Computed values

Q: What does r2SCAN-L give for Fe8Co4GaGe3 (P-43m, cubic)?
A: The density of states within about 0.4 eV of the Fermi level is 0.676 states/eV per atom, the spin polarisation near the Fermi level is -17.80 % and the largest spin moment on one atom is 2.652 μB.

Q: What does PBEsol give for RhNiPt2Al4 (Imm2, orthorhombic) (ε = -2.4% along [010], all other strain components zero)?
A: The density of states within about 0.4 eV of the Fermi level is 0.413 states/eV per atom.

Task: estimate the r2SCAN result for CrPt12Sn3 (P4/mmm, tetragonal) (same cell size and shape as CrNi12Sn3).
Answer: density of states within about 0.4 eV of the Fermi level 0.467 states/eV per atom, spin polarisation near the Fermi level 44.30 % and largest spin moment on one atom 2.730 μB

Q: What does GAM give for PbVO2H (P4/mmm, tetragonal)?
A: The density of states within about 0.4 eV of the Fermi level is 0.510 states/eV per atom and the largest spin moment on one atom is 1.697 μB.